## clean copper (111) surface, ordered monolayer of the phosphonic acid C10H6F17O3P (R-PO(OH)2 → RPO3H* + ½ H2, R = 1H,1H,2H,2H-perfluorodecyl)
BEEF-vdW on rev-vdW-DF2 geometries results
remark: not checked against measurements; a small difference, which magnifies errors
differential reaction energy per molecule from 2.60 to 3.04 molecules/nm² (negative = favorable): -3.1 eV